formula; system; theory; remark; adsorbate–substrate bond distance d(O–N) [Å]; adsorbate–substrate bond distance d(O–Si) [Å]; z coordinate relative to the highest non-hydrogen atom of the slab without adsorbate [Å]
β-Si3N4(10-10) surface with 4.5 NH2 and 4.5 NH groups per nm²; O atom (bonded to N and Si of the surface) of adsorbed atomic O, 0.76 nm⁻² coverage; r²SCAN+rVV10; "at best metastable, as a reacted form is lower; a bond of the surface opens"; 1.49; 1.68; -1.1